DFT results

Within hybrid DFT (HSE06), Sc3Ga2Al2N7 in R3m (+2.4% uniaxial strain along [11-20], other dimensions held) is found to have a theoretical smallest direct gap of 2.489 eV, a hole mass (harmonic mean over directions) of 0.548 m_e, an energy relative to the unstrained cell of 8.173 meV/atom and a uniaxial stress, positive in tension of 10.80 GPa.

Within DFT-PBEsol, La$_{6}$Co$_{2}$Pd in P$\bar{3}$1m is found to have a lowest optical phonon at the zone centre (negative if imaginary) of 33.63 cm⁻¹.

Ag$_{4}$SnSiS$_{6}$ in Cm was studied in GAM, where its theoretical band gap equals 0.39 eV.

TlSe-type InGaSe2 in I4/mcm (started as P4/ncc) was studied in WC, where its density of states within about 0.4 eV of the Fermi level equals 0.137 states/eV per atom and its energy relative to the I4/mcm structure equals -21.60 meV/atom.

Within hybrid DFT (HSE06), YAuSnS$_{3}$ in Cmcm (+0.75% isotropic strain within the (001) plane) is found to have a theoretical smallest direct gap of 1.541 eV.

Within N12-SX, EuGe2-type barium disilicide (-1.5% isotropic strain within the (11$\bar{2}$0) plane) is found to have a theoretical band gap of 0.00 eV. As measured, unstrained BaSi2 (orthorhombic BaSi2 type, Pnma) has a band gap of 1.3 eV (300 K, indirect).

Sn$_{3}$SeTe$_{2}$ in I4/mmm was studied in hybrid DFT (HSE06) (remark: doubtful: it includes the strain energy of another functional's geometry), where its energy of formation equals -0.29 eV/atom.

PdNiGe$_{2}$ in P2$_{1}$/m (at a pressure of 6 GPa) was studied in hybrid DFT (HSE06), where its volume equals 14.1 Å³/atom.

Within PET-OMat-S (machine-learned potential), MgZrPdAg in F-43m is found to have a shear modulus (Hill average) of 25.19 GPa, a Young's modulus (Hill average) of 69.77 GPa, an elastic constant C11 of 122.4 GPa, an elastic constant C12 of 90.44 GPa, an elastic constant C44 of 34.16 GPa and a Poisson's ratio (Hill average) of 0.385.

CoNi5 in Amm2 was studied in DFT-PBEsol, where its density of states within about 0.2 eV of the Fermi level equals 1.539 states/eV per atom, its spin polarisation near the Fermi level equals -79.41 % and its largest spin moment on one atom equals 1.786 μB.

CrB-type niobium monoboride ((001) in-plane biaxial strain of +2.25%, no out-of-plane cell relaxation) was studied in DFT (r2SCAN), where its density of states within about 0.2 eV of the Fermi level equals 0.250 states/eV per atom, its mean Fermi velocity equals 5.786 10⁵ m/s, its energy relative to the unstrained cell equals 22.00 meV/atom and its mean in-plane stress, positive in tension equals 13.12 GPa.

Zr$_{6}$PdSe$_{2}$ in P$\bar{6}$2m (at a pressure of 5 GPa) was studied in PET-MAD-S 1.6 (machine-learned potential), where its volume equals 19.4 Å³/atom.

TiVCr2N4 in Pmmm (at 2 GPa) was studied in LAK, where its density of states within about 0.2 eV of the Fermi level equals 0.464 states/eV per atom, its spin polarisation near the Fermi level equals 4.49 % and its largest spin moment on one atom equals 2.707 μB.

KAuTeSe2 in C2/c was studied in DFT-PBEsol, where its hole mass (harmonic mean over directions) equals 0.452 m_e, its shear modulus (Hill average) equals 7.95 GPa, its Young's modulus (Hill average) equals 21.16 GPa, its Poisson's ratio (Hill average) equals 0.331 and its longitudinal speed of sound in a polycrystal equals 2.285 km/s.

Within hybrid DFT (HSE06), SrGa$_{2}$O$_{4}$ (strontium gallate) in Pnma is found to have a theoretical band gap of 4.64 eV. Measurements on SrGa2O4 (phase not stated) find an optical gap of 4.7 eV (optical absorption).

Within HISS+SOC, ordered NbS₀.₅Se₀.₅Te in P3m1 (biaxial ε_∥ = -0.5%, (0001) plane) is found to have a theoretical band gap of 0.00 eV.